According to RPBE ΔSCF on r²SCAN+rVV10 geometries, a Cl atom (in C2H6ClSi; bonded to Si, and to Rh of the surface) of reacted SiMe2Cl2 (split into C2H6ClSi (on Rh) and Cl (on Rh)) on bare Rh(111) surface (1.01 nm⁻² coverage) (remark: not checked against measurements; other products may be lower) has a core-level Cl 2p3/2 binding-energy shift (relative to Cl bonded to Si in gaseous SiMe2Cl2, after adding the adsorbate-free surface's work function) of -1.95 eV.

At the HSE06 ΔSCF on r²SCAN+rVV10 geometries level, a Cl atom (bonded to B; one of 3 alike) of intact adsorbed BCl3 on SiO₂ (amorphous, dried, strained and exposed Si, free OH: 1.4/nm²) (0.69 nm⁻² coverage) (remark: not checked against measurements; one small patch, and a learned potential made the glass; the surface is metastable, as it has a lower form; at best metastable, as a reacted form is lower) shows a ΔBE(Cl 2p3/2) vs. Cl bonded to B in BCl₃(g) of -2.14 eV.

At the PBEsol ΔSCF on r²SCAN+rVV10 geometries level, a Cl atom (bonded to B; accepting an H bond from O; one of 2 alike) of intact adsorbed BCl3 on amorphous HfO₂ bearing 6.7 OH groups per square nanometer (0.84 nm⁻² coverage) (remark: not checked against measurements; one small patch, and a learned potential made the glass; a bond of the surface opens) shows a ΔBE(Cl 2p3/2) vs. Cl bonded to B in BCl₃(g) of -2.91 eV.

According to PBEsol ΔSCF on r²SCAN+rVV10 geometries, a Cl atom (in Cl4Ta; bonded to Ta) of the adsorbed product of the step TaCl5 → TaCl4* + Cl* on bare Ir(111) surface (0.98 nm⁻² coverage) (remark: not checked against measurements; the product may have lower forms) has a chemical shift ΔEb of the Cl 2p3/2 photoelectron line against its mean position for the different Ta-bonded Cl atoms in TaCl₅ vapour, on adding the substrate's work function before adsorption of -1.82 eV.

According to PBEsol ΔSCF on r²SCAN+rVV10 geometries, a Cl atom (bonded to Nb, and to Ru of the surface; one of 2 alike) of intact adsorbed NbCl5 on bare Ru(0001) surface (0.99 nm⁻² coverage) (remark: not checked against measurements) has a Cl 2p3/2 BE shift (adsorbate-free surface's work function added, ref. Nb-bound Cl in NbCl₅ gas, 2.32 Å from its non-H neighbor) of -1.43 eV.

According to HSE06 ΔSCF on r²SCAN+rVV10 geometries, a Cl atom (bonded to Al, and to Al of the surface; one of 3 alike) of intact adsorbed AlCl3 on bare, unpassivated (0001) surface of the α polymorph of Al₂O₃ (0.73 nm⁻² coverage) (remark: not checked against measurements) has a ΔBE(Cl 2p3/2) vs. Cl bonded to Al in AlCl₃(g) of -1.47 eV.

According to r²SCAN ΔSCF on r²SCAN+rVV10 geometries, a Cl atom (bonded to Ta; one of 5 alike) of intact adsorbed TaCl5 on Si(100)-2×1 surface saturated with H–Si–Si–OH dimers, all oriented the same way within a row (0.85 nm⁻² coverage) (remark: not checked against measurements) has a Cl 2p3/2 core-level binding energy shift ΔEB referenced to Cl in the 2.27 Å Cl–Ta bond of the free TaCl₅ molecule of -2.81 eV, an initial-state part of the Cl 2p3/2 shift (relative to Cl bonded to Ta in gaseous TaCl5, 2.27 Å from its heavy neighbour) of -1.30 eV and a final-state (screening) part of the Cl 2p3/2 shift (relative to Cl bonded to Ta in gaseous TaCl5, 2.27 Å from its heavy neighbour) of -1.51 eV.

According to PBEsol ΔSCF on r²SCAN+rVV10 geometries, a Cl atom (bonded to 3 Cu of the surface) of the adsorbed product of the step MoOCl4 → MoOCl3* + Cl* on bare Cu(111) surface (1.14 nm⁻² coverage) (remark: not checked against measurements; may be in another magnetic state; the product may have lower forms) has a Cl 2p3/2 binding energy shift relative to Cl bonded to Mo in gas-phase MoOCl₄ (work function of the adsorbate-free surface added) of -2.58 eV.

According to PBEsol ΔSCF on r²SCAN+rVV10 geometries, a Cl atom (in ClMoO2; bonded to Mo, and to Y of the surface) of reacted MoO2Cl2 (split into ClMoO2 (on O and Y) and Cl (on Y)) on uncovered (111) face of Y₂O₃ in its bixbyite form (0.52 nm⁻² coverage) (remark: not checked against measurements; other products may be lower) has a ΔBE(Cl 2p3/2) vs. Cl bonded to Mo in MoO₂Cl₂(g) of -3.19 eV.

According to r²SCAN ΔSCF on r²SCAN+rVV10 geometries, a Cl atom (bonded to In; accepting an H bond from O; one of 2 alike) of intact adsorbed InCl3 on amorphous InGaZnO4 with 6.9 OH per nm² (coverage 0.86 per nm²) (remark: not checked against measurements; one small patch, and a learned potential made the glass; the surface is metastable, as it has a lower form; partly dissociated, with a bond stretched by over 18%; a bond of the surface opens) has a ΔBE(Cl 2p3/2) vs. Cl bonded to In in InCl₃(g) of -2.31 eV, a Cl 2p3/2 XPS shift due to initial-state effects, relative to In-bound Cl in InCl₃ vapor of -1.26 eV and a final-state contribution to the Cl 2p3/2 core-level shift relative to Cl bonded to In in gas-phase InCl₃ of -1.05 eV.

At the r²SCAN ΔSCF on r²SCAN+rVV10 geometries level, a Cl atom (bonded to 3 Mo of the surface; one of 3 alike) of reacted SiCl4 (split into ClSi (on Mo) and 3 × Cl (on Mo)) on bare Mo(110) surface (0.89 nm⁻² coverage) (remark: not checked against measurements; other products may be lower) shows a Cl 2p3/2 binding energy shift relative to Cl bonded to Si in gas-phase SiCl₄ (work function of the adsorbate-free surface added) of -2.81 eV, a Cl 2p3/2 BE shift, initial-state part (adsorbate-free surface WF added, reference: Cl bonded to Si in gas-phase SiCl₄) of 0.42 eV and a Cl 2p3/2 BE shift due to final-state effects, referenced to Cl bound to Si in SiCl₄ vapor (WF of the adsorbate-free surface added to the BE) of -3.23 eV.

At the PBEsol ΔSCF on r²SCAN+rVV10 geometries level, a Cl atom (in Cl3Hf; bonded to Hf) of the adsorbed product of the step O-H* + HfCl4 → O-HfCl3* + HCl on hydroxylated wurtzite ZnO(0001) (5.6 bridging OH/nm²) (0.92 nm⁻² coverage) (remark: not checked against measurements; the slab has an unscreened polarization field; the product may have lower forms) shows a ΔBE(Cl 2p3/2) vs. Cl bonded to Hf in HfCl₄(g) of -4.28 eV.

According to PBEsol ΔSCF on r²SCAN+rVV10 geometries, a Cl atom (in Cl4H5HfN3Ta; bonded to Ta; Cl-Ta 2.40 Å) of the adsorbed product of the step Hf-N-H* + TaCl5 → Hf-N-TaCl4* + HCl (earlier: HfCl4 binds at N-H and loses Cl as HCl, then NH3 replaces the grafted group's Cl with NH2, releasing HCl (three times)) on β-Si₃N₄(0001) surface with 6.0 NH₂ and 6.0 NH groups per nm² (0.67 nm⁻² coverage) (remark: not checked against measurements; the product may have lower forms) has a ΔBE(Cl 2p3/2) relative to the site-averaged value for Cl bonded to Ta in gas-phase TaCl₅ of -4.66 eV.

According to r²SCAN ΔSCF on r²SCAN+rVV10 geometries, a Cl atom (bonded to Mo, and to Ni of the surface) of intact adsorbed MoCl5 on clean NiSi(010) slab (Miller indices referred to the Pnma cell with b shortest) (0.89 nm⁻² coverage) (remark: not checked against measurements; the thin slab distorts; the surface is metastable, as it has a lower form; partly dissociated, with a bond stretched by over 18%; at best metastable, as a reacted form is lower) has a Cl 2p3/2 binding energy shift relative to Cl bonded to H in gas-phase HCl (work function of the adsorbate-free surface added) of -4.31 eV, a Cl 2p3/2 BE shift, initial-state part (adsorbate-free surface WF added, reference: Cl bonded to H in gas-phase HCl) of -0.22 eV and a Cl 2p3/2 BE shift due to final-state effects, referenced to Cl bound to H in HCl vapor (WF of the adsorbate-free surface added to the BE) of -4.09 eV.

According to RPBE ΔSCF on r²SCAN+rVV10 geometries, a Cl atom (bonded to Al and 2 Ru of the surface) of reacted MoOCl4 (split into Cl3MoO (on Al and Ru) and Cl (on Al and Ru)) on pristine RuAl(110) (1.00 nm⁻² coverage) (remark: not checked against measurements; other products may be lower) has a Cl 2p3/2 binding energy shift relative to Cl bonded to Mo in gas-phase MoOCl₄ (work function of the adsorbate-free surface added) of -2.35 eV.